First-principles data

Task: estimate the PBEsol ΔSCF on r2SCAN+rVV10 geometries result for a surface Al atom (bonded to 3 O, and to N of the adsorbate; 0.4 Å above the adsorbate-free surface's top heavy atom) beside intact adsorbed SiMe3(NMe2) on bare alpha-Al2O3 (0001) (θ = 0.73 nm⁻²) (remark: its lab check passed, but had no case like this; its calibration, in a metal, may not carry over).
Answer: Al 2p3/2 binding energy (referenced to the vacuum level of the adsorbate-free surface, calibrated to one measured line) 78.04 eV